Computed values

According to isotropic Eliashberg theory in r2SCAN, β-Ga (remark: relaxed again into space group Cmcm) has an isotropic Migdal–Eliashberg critical temperature of 5.9 K. As measured, Ga (C2/c) has a superconducting temperature of 6.2 K (β, magnetic). At the Eliashberg theory (on r2SCAN's linear response, with PBEsol's spin-orbit correction) level, LuScNi4B4C2 (P4/mmm, no. 123) (spin-orbit: if heavy) shows an isotropic Migdal–Eliashberg critical temperature of 19.3 K, a Tc (anisotropic Eliashberg, r2SCAN, any SOC correction included) of 22.6 K, a λep of 1.16, a logarithmic moment ω_log of the Eliashberg spectral function at the r2SCAN level, after any spin-orbit correction of 22.7 meV, a linear specific heat coefficient γel (r2SCAN, incl. any SOC correction) of 35.60 mJ/(mol K²) and a clean-limit London penetration depth (r2SCAN, with any spin-orbit correction) of 64 nm. At the isotropic Eliashberg theory in r2SCAN level, Ti7N8 (Fm-3m, no. 225) (spin-orbit: if heavy) shows an isotropic Migdal–Eliashberg critical temperature of 3.7 K. According to isotropic Eliashberg theory in r2SCAN, V3SiC (Cmcm, no. 63) (spin-orbit: if heavy) has an isotropic Migdal–Eliashberg critical temperature of 0.8 K. According to isotropic Eliashberg theory in r2SCAN, SrPd2Ge (R-3m) has an isotropic Migdal–Eliashberg critical temperature of 1.0 K. According to isotropic Eliashberg theory in r2SCAN, NiBeSi (F-43m, no. 216) has an isotropic Migdal–Eliashberg critical temperature of 10.4 K. According to isotropic Eliashberg theory in r2SCAN, Ti4GaN2 (Cmcm, no. 63) has an isotropic Migdal–Eliashberg critical temperature of 0.0 K. At the isotropic Eliashberg theory in PBEsol level, Th3PaC4 (Cmmm, no. 65) shows an isotropic Migdal–Eliashberg critical temperature of 16.1 K. At the isotropic Eliashberg theory in r2SCAN level, CaAl4Ti5N10 (P3m1, no. 156) (spin-orbit: if heavy) shows an isotropic Migdal–Eliashberg critical temperature of 18.2 K. According to isotropic Eliashberg theory in r2SCAN, Y6N5 (C2/m) has an isotropic Migdal–Eliashberg critical temperature of 0.0 K. At the isotropic Eliashberg theory in PBEsol level, ErGa3 (Pm-3m, no. 221) shows an isotropic Migdal–Eliashberg critical temperature of 1.8 K. According to isotropic Eliashberg theory in r2SCAN, Tm4PtAl (F-43m) has an isotropic Migdal–Eliashberg critical temperature of 1.7 K.